Computed values

We ran PBEsol ΔSCF on r2SCAN+rVV10 geometries on a C atom (bonded to 2 H and 2 C; one of 2 alike) of intact adsorbed BuSH on pristine (1̄11) facet of m-HfO₂ (adsorbate coverage of 0.76 per nm²) (remark: not checked against measurements) and found that its core-level C 1s binding-energy shift (relative to C bonded to 2 H and 2 C in gaseous BuSH, the lower in binding energy of 2 such) is -0.78 eV. We ran r2SCAN ΔSCF on r2SCAN+rVV10 geometries on a C atom (in a molecule with no bond to the surface; bonded to H, C and N; 0.5 Å above the adsorbate-free surface's top heavy atom) of intact adsorbed imidazole on trimethylsilylated α-cristobalite SiO₂(101) (2.4 OSiMe3/nm², 2.4 OH/nm²) (adsorbate coverage of 0.61 per nm²) (remark: not checked against measurements; one of several forms of this termination) and found that its core-level C 1s binding-energy shift (relative to C bonded to H, C and N in gaseous imidazole, 1.37 and 1.37 Å from its heavy neighbours) is -0.52 eV, its initial-state part of the C 1s shift (relative to C bonded to H, C and N in gaseous imidazole, 1.37 and 1.37 Å from its heavy neighbours) is 0.40 eV and its final-state (screening) part of the C 1s shift (relative to C bonded to H, C and N in gaseous imidazole, 1.37 and 1.37 Å from its heavy neighbours) is -0.92 eV.